First-principles data

Tetrakis(dimethylamido)hafnium adsorbed on a full inhibitor layer of bis(dimethylamino)dimethylsilane (bound by SiMe2(NMe2)2 → SiC4H12N* + C2H6N*; 1.1 per nm²) on bare TiN(100) (1.78 nm² cell) was studied in r2SCAN+rVV10, where its shortest hafnium–hydrogen distance, from the molecule to an inhibitor equals 2.95 Å, its elevation of the precursor's Hf above the highest non-hydrogen atom of the undisturbed layer equals 3.0 Å and its Bader charge of the adsorbate equals 0.00 e. Within r2SCAN+rVV10, HfCl4 adsorbed on a full inhibitor layer of benzotriazole (bound by benzotriazole → C6H4N3* + ½ H2; 4.7 per nm²) on bare copper(111) (surface cell area 1.48 nm²) is found to have a shortest hafnium–hydrogen distance, from the molecule to an inhibitor of 3.40 Å, an elevation of the precursor's Hf above the highest non-hydrogen atom of the undisturbed layer of 3.3 Å and a Bader charge of the adsorbate of 0.01 e. HfCl4 adsorbed on a full inhibitor layer of pivalic acid (bound by tBuCOOH → C5H9O2* + ½ H2; 3.8 per nm²), less one molecule per cell, on bare ruthenium(0001) (surface cell area 1.57 nm²) was studied in r2SCAN+rVV10 (remark: it binds more strongly between the inhibitors), where its shortest hafnium–hydrogen distance, from the molecule to an inhibitor equals 3.21 Å, its elevation of the precursor's Hf above the highest non-hydrogen atom of the undisturbed layer equals 1.4 Å and its Bader charge of the adsorbate equals -0.01 e. Within r2SCAN+rVV10, tetrakis(dimethylamido)hafnium adsorbed on a full inhibitor layer of aniline (bound by aniline + OH* → C6H6N* + H2O; 4.3 per nm²), less one molecule per cell, on amorphous InGaZnO4 with 6.9 OH per 100 Å² of surface (surface cell area 1.16 nm²) (remark: one patch of a glass that a learned potential made; the slab has a lower form) is found to have a shortest hafnium–hydrogen distance, from the molecule to an inhibitor of 3.13 Å, an elevation of the precursor's Hf above the highest non-hydrogen atom of the undisturbed layer of 1.8 Å and a Bader charge of the adsorbate of 0.02 e. (cyclopentadienyl)tris(dimethylamido)hafnium adsorbed on a full inhibitor layer of 3-hexyne (bound by hexyne → C6H9* + ½ H2; 3.4 per nm²) on bare W(110) (1.48 nm² cell) was studied in r2SCAN+rVV10, where its shortest hafnium–hydrogen distance, from the molecule to an inhibitor equals 3.39 Å, its elevation of the precursor's Hf above the highest non-hydrogen atom of the undisturbed layer equals 3.5 Å and its Bader charge of the adsorbate equals 0.02 e. HfCl4 adsorbed on a full inhibitor layer of bis(dimethylamino)dimethylsilane (bound by SiMe2(NMe2)2 → SiC6H17N2* + ½ H2; 2.0 per nm²) on bare molybdenum(110) (surface cell area 1.54 nm²) was studied in r2SCAN+rVV10 (remark: it binds more strongly between the inhibitors), where its shortest hafnium–hydrogen distance, from the molecule to an inhibitor equals 2.97 Å, its elevation of the precursor's Hf above the highest non-hydrogen atom of the undisturbed layer equals 1.6 Å and its Bader charge of the adsorbate equals -0.16 e. Methoxo(methyl)bis(methylcyclopentadienyl)hafnium adsorbed on a full inhibitor layer of aniline (bound by aniline + OH* → C6H6N* + H2O; 4.2 per nm²) on amorphous HfO2 with 6.7 OH per 100 Å² of surface (surface cell area 1.19 nm²) was studied in r2SCAN+rVV10 (remark: one patch of a glass that a learned potential made), where its shortest hafnium–hydrogen distance, from the molecule to an inhibitor equals 3.28 Å, its elevation of the precursor's Hf above the highest non-hydrogen atom of the undisturbed layer equals 1.6 Å and its Bader charge of the adsorbate equals -0.01 e. Within r2SCAN+rVV10, HfCl4 adsorbed on a full inhibitor layer of aniline (bound by aniline + OH* → C6H6N* + H2O; 4.5 per nm²) on amorphous Al2O3 with 7.2 OH per 100 Å² of surface (surface cell area 1.11 nm²) (remark: one patch of a glass that a learned potential made; the slab has a lower form) is found to have a shortest hafnium–hydrogen distance, from the molecule to an inhibitor of 3.16 Å, an elevation of the precursor's Hf above the highest non-hydrogen atom of the undisturbed layer of 3.1 Å and a Bader charge of the adsorbate of 0.00 e. Within r2SCAN+rVV10, tetrakis(dimethylamido)hafnium adsorbed on a full inhibitor layer of (dimethylamino)trimethylsilane (bound by SiMe3(NMe2) → SiC5H14N* + ½ H2; 1.8 per nm²) on bare platinum(111) (surface cell area 1.67 nm²) is found to have a shortest hafnium–hydrogen distance, from the molecule to an inhibitor of 3.07 Å, an elevation of the precursor's Hf above the highest non-hydrogen atom of the undisturbed layer of 1.7 Å and a Bader charge of the adsorbate of 0.01 e. Within r2SCAN+rVV10, tetrakis(dimethylamido)hafnium adsorbed on a full inhibitor layer of (dimethylamino)trimethylsilane (bound by SiMe3(NMe2) + H* → SiC3H9* + C2H7N; 2.5 per nm²) on disordered RuO2 layer on Ru(0001), with 3.8 OH per nm² (a model of ruthenium's native oxide) (1.57 nm² cell) (remark: one patch of a glass that a learned potential made) is found to have a shortest hafnium–hydrogen distance, from the molecule to an inhibitor of 3.21 Å, an elevation of the precursor's Hf above the highest non-hydrogen atom of the undisturbed layer of 2.9 Å and a Bader charge of the adsorbate of 0.14 e.